Calculated properties

formula; symmetry; functional; remark; formation enthalpy [eV atom⁻¹]; expt.
monoclinic La4N3H3; P2/m, monoclinic; PBE; doubtful: it includes the strain energy of another functional's geometry; -1.17; -
HfVS4; P2/m; PBEsol; doubtful: it includes the strain energy of another functional's geometry; -1.22; -
rhombohedral BiSnSbTe4; R3m, rhombohedral; r2SCAN; doubtful: it includes the strain energy of another functional's geometry; -0.22; -
monoclinic InBi2SbS2Te4; Pm, monoclinic; LDA; -; -0.29; -
rhombohedral AgCuBr2; R3m, rhombohedral; PBEsol; -; -0.34; -
tetragonal ZrHfN2; I4_1/amd, tetragonal; PBEsol; doubtful: it includes the strain energy of another functional's geometry; -1.97; -
ZrSn3S8; R-3m; MACE-MPA-0 (machine-learned potential); -; -0.65; -
monoclinic Al3In2Y3N8; Cm, monoclinic; PBEsol; -; -0.96; -
SnGeSi2O8; C2; TPSS; doubtful: it includes the strain energy of another functional's geometry; -2.18; -
hexagonal titanium(III) nitride; P6_3/mmc, hexagonal; PET-OMAD-S (machine-learned potential); -; -1.88; TiN (face-centred cubic, Fm-3m): formation enthalpy = -80.5 kcal/mol, or -1.75 eV/atom
orthorhombic CoVSi; Pnma, orthorhombic; PBE; doubtful: it includes the strain energy of another functional's geometry; -0.59; -
monoclinic W4Ti; C2/m, monoclinic; AM05; doubtful: it includes the strain energy of another functional's geometry; -0.04; -
tetragonal Co12NbTaTi2; I4/mmm, tetragonal; r2SCAN; doubtful: it includes the strain energy of another functional's geometry; -0.05; -
cubic Al12W; Im-3, cubic; PET-OMat-S (machine-learned potential); -; -0.09; -
Mn2GaB; Pmn21; PBEsol; -; -0.06; -
monoclinic Mg2ClBr3; P2/m, monoclinic; PBE+D3(BJ); -; -1.80; -
orthorhombic NbTa2CN2; Amm2, orthorhombic; PET-MAD-S 1.6 (machine-learned potential); -; -1.02; -
triclinic In5AlPNAs3Sb; P1, triclinic; PBEsol; doubtful: it includes the strain energy of another functional's geometry; -0.12; -
Sb3Al2GaP2As4; Cm; PBE; -; -0.13; -
orthorhombic NiFe3P2; Pmn2_1, orthorhombic; PET-OMat-S (machine-learned potential); -; -0.49; -
tetragonal Ni2MgO4; I4_1/a, tetragonal; PBEsol; -; -1.40; -
rhombohedral In5PAs4; R3m, rhombohedral; PET-MAD-S 1.6 (machine-learned potential); -; -0.38; -
tetragonal Zn4MgO5; I-4, tetragonal; PBEsol; -; -1.70; -
rhombohedral GaAlLu6O12; R-3, rhombohedral; SevenNet-l3i5 (machine-learned potential); -; -3.38; -